* Ti3Ir2Ga3 in P-62m, neutral Ti-on-Ga antisite, 24-atom cell: r²SCAN density of states within about 0.4 eV of the Fermi level 0.603 states/eV per atom
* MoReS3Te in Pmn21, sheet, number of layers: 2: r2SCAN+D3(BJ) mean distance to the nearest neighbour 2.444 Å, height between the outermost atoms 9.781 Å, mean spacing of the layers 6.383 Å
* Ba2AuCuAs2 (barium gold copper arsenide) in P-6m2, (11-20) surface plane, 6.6-Å-thick slab: vdW-DF-C09 electron affinity 3.16 eV
* rock-salt plutonium antimonide(001) surface, 12.3-Å-thick slab: BLYP calculated band gap 0.00 eV
* RhPdAs in P-62m, (10-10) surface, 16.7 Å film: mBEEF density of states within about 0.2 eV of the Fermi level 0.323 states/eV per atom
* A15 V3Ge in Pm-3n: HISS density of states within about 0.4 eV of the Fermi level 0.758 states/eV per atom
* Ru3CuAl6 in Amm2: LDA density of states within about 0.2 eV of the Fermi level 0.349 states/eV per atom
* CaNiAsN(100) surface in P4/nmm, 3.7-Å-thick slab: r2SCAN+rVV10 surface energy 1.25 J/m²
* SrMg2PtGe (strontium magnesium platinum germanide) in I4mm, (100) surface plane, 6.6-Å-thick slab: optB86b-vdW (remark: doubtful: it includes the strain energy of another functional's geometry) surface energy 1.15 J/m²
* intermetallic Fe14CoNi in Cmmm, neutral Co_Fe (site 1 of 6), 32 atoms per supercell, pure elements as reference: PET-OMat-S (machine-learned potential) defect formation energy -0.15 eV
* intermetallic V7Mo2(100) surface in C2/m, 13.5-Å-thick slab: PBEsol density of states within about 0.2 eV of the Fermi level 1.336 states/eV per atom
* ordered TaWSe3.5Te0.5 in Pm: LDA (remark: doubtful: it includes the strain energy of another functional's geometry) energy of formation -0.58 eV per atom
* YMo4Cu3O12 (yttrium molybdenum copper oxide) in Im-3: HSE06 density of states within about 0.4 eV of the Fermi level 0.329 states/eV per atom
* Sr3VN3 (strontium vanadium nitride) in Cmcm, neutral Vac_V, supercell of 28 atoms: r2SCAN+rVV10 net spin moment of the cell 3 μB, largest spin moment on one atom 0.514 μB
* Pd5HgSe in P4/mmm, Te substituting for Se, 1 in 4: HSE06 (remark: doubtful: it includes the strain energy of another functional's geometry) substitution energy -0.40 eV
* ordered Sb2Se2.5S0.5, sheet: HSE06@PBE (remark: doubtful) electron affinity 4.15 eV
* BaSrNCl in R3m: HSE06 volume 25.3 Å³ per atom
* Mg2ZnO3 (magnesium zinc oxide) in Ama2, (010) surface plane, 4.0-Å-thick slab: r²SCAN calculated smallest direct gap 2.764 eV
* intermetallic TiCoSn in P63/mmc, neutral Ti_Co, supercell of 36 atoms: HSE12 density of states within about 0.4 eV of the Fermi level 0.451 states/eV per atom
* ScRuAl5 in P4/mmm, Co substituting for Ru, 1 in 4: PBEsol+DMFT largest lasting moment of a d shell in the paramagnet 0.080 μB, largest instantaneous moment of a d shell 1.348 μB
* ordered W0.5Mo0.5Se0.125S0.125Te1.75 in P1: SCAN+rVV10 mean electron mass 0.64 electron masses
* TiCoAl in I4mm, neutral Co vacancy, 27-atom cell: vdW-DF-C09 density of states within about 0.4 eV of the Fermi level 0.947 states/eV per atom
* NaAg2Cl3 (sodium silver chloride) in I4/mmm, (100) surface plane, 7.8-Å-thick slab: PET-OMAD-S+D3(BJ) (machine-learned potential) surface energy 0.58 J/m²
* intermetallic TaPt7 in C2/m: PBEsol density of states within about 0.4 eV of the Fermi level 0.794 states/eV per atom
* ordered BeGeP0.5As1.5 in C2: GAM hole mass (harmonic mean over directions) 0.212 m_e, shear modulus (Hill average) 55.50 GPa, Young's modulus (Hill average) 130.1 GPa, Poisson's ratio (Hill average) 0.172, longitudinal speed of sound in a polycrystal 5.686 km/s, transverse speed of sound in a polycrystal 3.579 km/s
* Sn6Ge14As in Cm, dopants on nearby sites: PBEsol (remark: doubtful) interaction energy of the pair (negative for attraction) 0.184 eV
* intermetallic Ca5Bi3 in P63/mcm, neutral V_Bi, supercell of 32 atoms, under calcium-rich conditions: r2SCAN+SOC (remark: doubtful: it includes the strain energy of another functional's geometry) defect formation energy 0.58 eV
* uranium difluoride dioxide in R-3m, sheet, number of layers: 4: r2SCAN+rVV10+SOC hole mass (harmonic mean over directions) 3.861 m_e
* Pd2Ni2Zn3 in R-3m: PBEsol elastic constant C33 286.7 GPa, elastic constant C44 31.84 GPa, Poisson's ratio (Hill average) 0.391, longitudinal speed of sound in a polycrystal 4.797 km/s, transverse speed of sound in a polycrystal 2.026 km/s, elastic Debye temperature 292.8 K
* intermetallic Mg6IrZn in I4/mmm: PET-OMat-S (machine-learned potential) bulk modulus 47 GPa
* NbTi2SiC4 in P3m1: r²SCAN density of states within about 0.4 eV of the Fermi level 0.321 states/eV per atom
* ordered PtS0.25Se1.25Te0.5 in P1, neutral Pt_Se (site 3 of 5), supercell of 24 atoms: rev-vdW-DF2 density of states within about 0.4 eV of the Fermi level 0.247 states/eV per atom